When the etch step (*Ge)3GeBr + H2O(g) → (*Ge)2GeBr(OH) + *GeH (H2O breaking the Ge-Ge back bond) on Ge(111), with one H on each top Ge atom (1.25 nm² cell) is calculated with transition-state theory on ωB97M-V//r2SCAN+rVV10 (remark: r2SCAN+rVV10 missed its lab check on barriers), the log10 of the reaction rate per free site (s⁻¹) from the gas at 1 Torr and 25 °C is -34.3, the log10 of the reaction rate per free site (s⁻¹) from the gas at 1 Torr and 250 °C is -18.6, the log10 of the reaction rate per free site (s⁻¹) from the gas at 1 Torr and 600 °C is -10.0, the log10 of the unimolecular rate constant in s⁻¹ at 25 °C, adsorbed state to transition state is -28.3 and the log10 of the unimolecular rate constant in s⁻¹ at 250 °C, adsorbed state to transition state is -11.7.

We ran transition-state theory on HSE06-D3(BJ)//r2SCAN+rVV10 on the etch step (*Si)3SiH + NF2(g) → (*Si)3Si• + NHF2(g) (NF2• taking H) on hydrogen-terminated silicon (111) with one Si-H bond per top-layer atom (simulation cell of 1.15 nm²) (remark: this method missed its lab check on barriers; semilocal DFT tends to lower or remove radicals' barriers) and found that its log10 of the reaction rate per free site in s⁻¹ from the gas phase at 1 Torr and 25 °C is -4.8, its log10 of the reaction rate per free site in s⁻¹ from the gas phase at 1 Torr and 250 °C is -1.6, its log10 of the reaction rate per free site in s⁻¹ from the gas phase at 1 Torr and 600 °C is 0.2 and its common logarithm of the rate coefficient in s⁻¹ for crossing the barrier from the adsorbed state at 25 °C is 4.1.

We ran transition-state theory on RPBE//r2SCAN+rVV10 on the etch step CH3F(g) → CH3 (on 1 Sb) + F (on 1 Ga) (CH3F breaking its C-F bond) on bare (110)-oriented GaSb substrate (simulation cell of 1.58 nm²) (remark: not checked against measurements) and found that its log10 of the reaction rate per free site in s⁻¹ from the gas phase at 1 Torr and 25 °C is -13.3, its log10 of the reaction rate per free site in s⁻¹ from the gas phase at 1 Torr and 250 °C is -6.8 and its log10 of the reaction rate per free site in s⁻¹ from the gas phase at 1 Torr and 600 °C is -3.1.

When the etch step *Ga + *AsH2 + HCl(g) → *Ga-Cl + AsH3(g) (HCl turning AsH2 into AsH3; once the site has reacted with 2 HCl) on bare (110)-oriented GaAs substrate (simulation cell of 1.35 nm²) is calculated with transition-state theory on RPBE//r2SCAN+rVV10 (remark: not checked against measurements; a lower path may exist), the log10 of the reaction rate per free site in s⁻¹ from the gas phase at 1 Torr and 25 °C is -7.6, the log10 of the reaction rate per free site in s⁻¹ from the gas phase at 1 Torr and 250 °C is -3.0 and the log10 of the reaction rate per free site in s⁻¹ from the gas phase at 1 Torr and 600 °C is -0.5.

When the ligand transfer F* + SiF3Cl → Cl* + SiF4, which hands Cl to a top Ga atom (originally bonded to 3 F and 2 O) on fluorinated β-Ga2O3(010) with 11.6 F/nm² (surface area of 1.37 nm² per cell) is calculated with transition-state theory on r2SCAN+rVV10 (remark: this method missed its lab check on barriers; the barrier may be largely the molecule's release from another site; the surface is metastable, as it has a lower form), the log10 of the reaction rate per free site (s⁻¹) from the gas at 1 Torr and 250 °C is 3.8, the log10 of the reaction rate per free site (s⁻¹) from the gas at 1 Torr and 350 °C is 3.2, the log10 of the unimolecular rate constant in s⁻¹ at 150 °C, adsorbed state to transition state is 7.1, the log10 of the unimolecular rate constant in s⁻¹ at 250 °C, adsorbed state to transition state is 8.2 and the log10 of the unimolecular rate constant in s⁻¹ at 350 °C, adsorbed state to transition state is 8.9.

We ran transition-state theory on HSE06-D3(BJ)//r2SCAN+rVV10 with a ωB97M-V cluster correction on the reaction Si-O-H* + InMe3 → Si-O-InMe2* + CH4 (next cycle's ligand exchange; following O-H* + SiCl4 → O-SiCl3* + HCl and then O-SiCl3* + H2O → O-SiCl2(OH)* + HCl and then O-SiCl2(OH)* + H2O → O-SiCl(OH)2* + HCl and then O-SiCl(OH)2* + H2O → O-Si(OH)3* + HCl; the grafted Si is bonded to one O of the surface) on (101) face of α-cristobalite (SiO2) bearing 4.9 single silanols (≡Si–OH) per square nanometre (in-plane supercell area of 1.63 nm²) (remark: r2SCAN+rVV10 missed its lab check on barriers) and found that its log10 of the reaction rate per free site (s⁻¹) from the gas phase at 1 Torr and 100 °C is 3.0, its log10 of the reaction rate per free site (s⁻¹) from the gas phase at 1 Torr and 200 °C is 2.5, its log10 of the reaction rate per free site (s⁻¹) from the gas phase at 1 Torr and 300 °C is 2.2, its log10 of the reaction rate per free site (s⁻¹) from the gas phase at 1 Torr and 400 °C is 2.0, its common logarithm of the rate coefficient in s⁻¹ for reaction from the adsorbed state at T = 100 °C is 3.3 and its common logarithm of the rate coefficient in s⁻¹ for reaction from the adsorbed state at T = 200 °C is 5.3.

When the reaction O-H* + SiF4 → O-SiF3* + HF (first ligand exchange) on hydroxylated α-Al2O3(0001), with 15.3 bridging OH per nm² (1.37 nm² cell) is calculated with transition-state theory on RPBE//r2SCAN+rVV10 (remark: r2SCAN+rVV10 missed its lab check on barriers; a lower path may exist), the log10 of the reaction rate per free site (s⁻¹) from the gas phase at 1 Torr and 400 °C is -4.0.

When the reaction MeOH → OMe* + H* (dissociative adsorption) on bare m-WO3(001) (A = 1.08 nm² per surface cell) is calculated with transition-state theory on r2SCAN+rVV10 (remark: this method missed its lab check on barriers; the saddle may be that of another motion), the log10 of the reaction rate per free site in s⁻¹ from the gas at 1 Torr and 300 °C is 2.6, the log10 of the reaction rate per free site in s⁻¹ from the gas at 1 Torr and 400 °C is 2.3, the log10 of the rate coefficient in s⁻¹ for crossing the barrier out of the adsorbed state at 100 °C is -1.8, the log10 of the rate coefficient in s⁻¹ for crossing the barrier out of the adsorbed state at 200 °C is 1.3, the log10 of the rate coefficient in s⁻¹ for crossing the barrier out of the adsorbed state at 300 °C is 3.3 and the log10 of the rate coefficient in s⁻¹ for crossing the barrier out of the adsorbed state at 400 °C is 4.7.

When the etch step (*Si)Ge(OH)3 + H2O(g) → *SiH + Ge(OH)4(g) (H2O breaking the last Ge-Si back bond; once the site has reacted with 2 H2O) on H-terminated Si0.5Ge0.5(100)-(2×1) with one H per dimer atom (surface Ge with pre-reaction bonds to O of 1.78, 1.79 and 1.80 Å and to Si of 2.39 Å, of which the 2.39 Å one breaks, lateral cell area 1.22 nm²) is calculated with transition-state theory on rev-vdW-DF2//r2SCAN+rVV10 (remark: r2SCAN+rVV10 missed its lab check on barriers; a lower path may exist; one random arrangement of the alloy), the log10 of the reaction rate per free site in s⁻¹ from the gas phase at 1 Torr and 25 °C is -22.9, the log10 of the reaction rate per free site in s⁻¹ from the gas phase at 1 Torr and 250 °C is -12.3, the log10 of the reaction rate per free site in s⁻¹ from the gas phase at 1 Torr and 600 °C is -6.5, the common logarithm of the rate coefficient in s⁻¹ for crossing the barrier from the adsorbed state at 25 °C is -19.4, the common logarithm of the rate coefficient in s⁻¹ for crossing the barrier from the adsorbed state at 250 °C is -6.1 and the common logarithm of the rate coefficient in s⁻¹ for crossing the barrier from the adsorbed state at 600 °C is 1.0.

We ran transition-state theory on HSE06-D3(BJ)//r2SCAN+rVV10 with a CCSD(T) cluster correction on the etch step (*N)3SiF + HF(g) → (*N)2SiF2 + *NH (HF breaking the Si-N back bond) on β-Si3N4(10-10) with 4.5 NH2 and 4.5 NH per nm² (1.32 nm² cell) (remark: r2SCAN+rVV10 missed its lab check on barriers; a higher saddle may lie on the way) and found that its log10 of the reaction rate per free site in s⁻¹ from the gas phase at 1 Torr and 250 °C is -9.5, its log10 of the reaction rate per free site in s⁻¹ from the gas phase at 1 Torr and 600 °C is -4.6, its common logarithm of the rate coefficient in s⁻¹ for crossing the barrier from the adsorbed state at 25 °C is -23.1, its common logarithm of the rate coefficient in s⁻¹ for crossing the barrier from the adsorbed state at 250 °C is -7.8 and its common logarithm of the rate coefficient in s⁻¹ for crossing the barrier from the adsorbed state at 600 °C is 0.3.

When the ligand transfer F* + SiCl3(CH3) → Cl* + SiFCl2(CH3), which hands Cl to a top Hf atom (originally bonded to 6 F) on glassy HfF4 (surface area of 1.39 nm² per cell) is calculated with transition-state theory on rev-vdW-DF2//r2SCAN+rVV10 (remark: r2SCAN+rVV10 missed its lab check on barriers; one site of one small amorphous model), the log10 of the reaction rate per free site (s⁻¹) from the gas at 1 Torr and 150 °C is -2.7, the log10 of the reaction rate per free site (s⁻¹) from the gas at 1 Torr and 250 °C is -2.2, the log10 of the reaction rate per free site (s⁻¹) from the gas at 1 Torr and 350 °C is -1.9, the log10 of the unimolecular rate constant in s⁻¹ at 150 °C, adsorbed state to transition state is 5.0, the log10 of the unimolecular rate constant in s⁻¹ at 250 °C, adsorbed state to transition state is 6.3 and the log10 of the unimolecular rate constant in s⁻¹ at 350 °C, adsorbed state to transition state is 7.2.

We ran transition-state theory on rev-vdW-DF2//r2SCAN+rVV10 on the reaction GeH4(g) + H* → GeH3* + H2(g) (exchange with a surface group; the molecule's H atom bonds to the surface group's H atom, and the rest of the molecule stays on the surface) at a surface N adatom on AlN(0001)-2×2, N adatom structure, H-covered (A = 1.00 nm² per surface cell) (remark: not checked against measurements) and found that its log10 of the reaction rate per free site in s⁻¹ from the gas at 1 Torr and 1100 °C is -6.1, its log10 of the reaction rate per free site in s⁻¹ from the gas at 1 Torr and 1350 °C is -4.6 and its log10 of the reaction rate per free site in s⁻¹ from the gas at 1 Torr and 1600 °C is -3.5.

We ran transition-state theory on HSE06-D3(BJ)//r2SCAN+rVV10 with a ωB97M-V cluster correction on the etch step (*C)3Si• + SF4(g) → (*C)3SiF + SF3(g) (the dangling bond taking F from SF4) on H/4H-SiC(0001) at a coverage of one H on every surface Si site (simulation cell of 0.98 nm²) (remark: r2SCAN+rVV10 missed its lab check on barriers; on the hexagonally stacked one of this polytype's two terraces; semilocal DFT tends to lower or remove radicals' barriers) and found that its log10 of the reaction rate per free site in s⁻¹ from the gas phase at 1 Torr and 25 °C is -6.4, its log10 of the reaction rate per free site in s⁻¹ from the gas phase at 1 Torr and 250 °C is -2.6, its log10 of the reaction rate per free site in s⁻¹ from the gas phase at 1 Torr and 600 °C is -0.3, its common logarithm of the rate coefficient in s⁻¹ for crossing the barrier from the adsorbed state at 25 °C is 1.1, its common logarithm of the rate coefficient in s⁻¹ for crossing the barrier from the adsorbed state at 250 °C is 6.3 and its common logarithm of the rate coefficient in s⁻¹ for crossing the barrier from the adsorbed state at 600 °C is 9.0.

We ran transition-state theory on r2SCAN+rVV10 on the reaction C2H4(g) → C2H4* (addition to dangling bonds; one C atom bonds to each site) at the two atoms of one dimer (bare C and bare C) on otherwise H-saturated diamond(001)-2×1 slab (A = 1.01 nm² per surface cell) (remark: this method missed its lab check on barriers) and found that its log10 of the reaction rate per free site in s⁻¹ from the gas at 1 Torr and 700 °C is -5.4, its log10 of the reaction rate per free site in s⁻¹ from the gas at 1 Torr and 900 °C is -4.1 and its log10 of the reaction rate per free site in s⁻¹ from the gas at 1 Torr and 1100 °C is -3.1.

We ran transition-state theory on rev-vdW-DF2//r2SCAN+rVV10 on the reaction GeCl2(g) + H* → GeHCl2* (insertion in a surface bond) at a surface Sn atom next to Ge on hydrogen-covered germanium (001) 2×1 surface (A = 2.56 nm² per surface cell) (remark: not checked against measurements) and found that its log10 of the reaction rate per free site in s⁻¹ from the gas at 1 Torr and 300 °C is -2.2, its log10 of the reaction rate per free site in s⁻¹ from the gas at 1 Torr and 400 °C is -1.6, its log10 of the reaction rate per free site in s⁻¹ from the gas at 1 Torr and 500 °C is -1.2, its log10 of the rate coefficient in s⁻¹ for crossing the barrier out of the adsorbed state at 300 °C is 3.8, its log10 of the rate coefficient in s⁻¹ for crossing the barrier out of the adsorbed state at 400 °C is 5.1 and its log10 of the rate coefficient in s⁻¹ for crossing the barrier out of the adsorbed state at 500 °C is 6.1.

When the etch step HF(g) → F (on 1 Ga) + H (on 1 As) (HF splitting its H-F bond, starting over Ga and As) on bare In0.5Ga0.5As(110) (1.46 nm² cell) is calculated with transition-state theory on rev-vdW-DF2//r2SCAN+rVV10 (remark: not checked against measurements; the alloy is an ordered stand-in), the log10 of the reaction rate per free site in s⁻¹ from the gas phase at 1 Torr and 600 °C is 4.6, the common logarithm of the rate coefficient in s⁻¹ for crossing the barrier from the adsorbed state at 25 °C is 10.2, the common logarithm of the rate coefficient in s⁻¹ for crossing the barrier from the adsorbed state at 250 °C is 11.1 and the common logarithm of the rate coefficient in s⁻¹ for crossing the barrier from the adsorbed state at 600 °C is 11.6.

We ran transition-state theory on RPBE//r2SCAN+rVV10 on the etch step CH2F2(g) → CH2F (on 1 O and 1 Zn) + F (on 1 Zn), with the surface's Zn-O formed, and Zn-O parted (CH2F2 breaking its C-F bond) on adsorbate-free wurtzite-type ZnO(10-10) (simulation cell of 1.34 nm²) (remark: not checked against measurements) and found that its log10 of the reaction rate per free site in s⁻¹ from the gas phase at 1 Torr and 25 °C is -22.1, its log10 of the reaction rate per free site in s⁻¹ from the gas phase at 1 Torr and 250 °C is -11.8 and its log10 of the reaction rate per free site in s⁻¹ from the gas phase at 1 Torr and 600 °C is -6.1.

When the ligand transfer F* + SnCl4 → Cl* + SnFCl3, which hands Cl to a top In atom (originally bonded to 3 O and 3 F) on fluorinated (111)-oriented slab of bixbyite In2O3 with 3.4 × 10¹⁴ fluorine atoms per cm² (surface area of 1.78 nm² per cell) is calculated with transition-state theory on rev-vdW-DF2//r2SCAN+rVV10 (remark: r2SCAN+rVV10 missed its lab check on barriers; a higher saddle may lie on the way; the barrier may be largely the molecule's release from another site; the products lie above the transition state), the log10 of the reaction rate per free site (s⁻¹) from the gas at 1 Torr and 250 °C is 0.8 and the log10 of the reaction rate per free site (s⁻¹) from the gas at 1 Torr and 350 °C is 0.7.

We ran transition-state theory on rev-vdW-DF2//r2SCAN+rVV10 on the ligand transfer F* + BBr3 → Br* + BFBr2, which hands Br to a top Li atom (originally bonded to 5 F) on LiF(100) (1.18 nm² cell) (remark: r2SCAN+rVV10 missed its lab check on barriers; a lower path may exist; the saddle may be that of another motion) and found that its log10 of the reaction rate per free site (s⁻¹) from the gas at 1 Torr and 150 °C is 2.9, its log10 of the reaction rate per free site (s⁻¹) from the gas at 1 Torr and 250 °C is 2.6, its log10 of the reaction rate per free site (s⁻¹) from the gas at 1 Torr and 350 °C is 2.5, its log10 of the unimolecular rate constant in s⁻¹ at 150 °C, adsorbed state to transition state is 7.0, its log10 of the unimolecular rate constant in s⁻¹ at 250 °C, adsorbed state to transition state is 8.0 and its log10 of the unimolecular rate constant in s⁻¹ at 350 °C, adsorbed state to transition state is 8.7.